Calculated properties

Within r2SCAN+rVV10 with HSE06 band edges, GaTe/MoTe2 bilayer is found to have a barrier height for electrons going from the bottom layer to the top layer of 0.185 eV.
CH/ZrNI bilayer was studied in r2SCAN+rVV10 with HSE06 band edges, where its barrier height for electrons going from the bottom layer to the top layer equals 3.15 eV.
WSe2/CdI2 bilayer was studied in r2SCAN+rVV10 with HSE06 band edges, where its barrier height for electrons going from the bottom layer to the top layer equals 0.0388 eV.
Within r2SCAN+rVV10 with HSE06 band edges, PtSeS/HfS2 bilayer is found to have a barrier height for electrons going from the bottom layer to the top layer of 0.258 eV.
phosphorene on ZrSSe was studied in r2SCAN+rVV10 with HSE06 band edges, where its barrier height for electrons going from the bottom layer to the top layer equals 1.04 eV.
ZrSeS/PtSeS bilayer was studied in r2SCAN+rVV10 with HSE06 band edges, where its barrier height for electrons going from the bottom layer to the top layer equals -0.268 eV.
HfNBr on In2Se3-tet was studied in r2SCAN+rVV10 with HSE06 band edges, where its barrier height for electrons going from the bottom layer to the top layer equals -0.0400 eV.
Within r2SCAN+rVV10 with HSE06 band edges, Mo0.25W0.75Te2 on HfS2 (remark: unreliable, as it has next to no gap) is found to have a barrier height for electrons going from the bottom layer to the top layer of 1.15 eV.
Within r2SCAN+rVV10 with HSE06 band edges, MgI2 on PbBi2Te4 is found to have a barrier height for electrons going from the bottom layer to the top layer of 2.42 eV.
Within r2SCAN+rVV10 with HSE06 band edges, Mo0.5W0.5S2/PtTeS bilayer is found to have a barrier height for electrons going from the bottom layer to the top layer of 1.19 eV.
Within r2SCAN+rVV10 with HSE06 band edges, MgI2/ZrNI bilayer is found to have a barrier height for electrons going from the bottom layer to the top layer of 1.70 eV.
Within r2SCAN+rVV10 with HSE06 band edges, CaI2/PtSSe bilayer is found to have a barrier height for electrons going from the bottom layer to the top layer of 1.44 eV.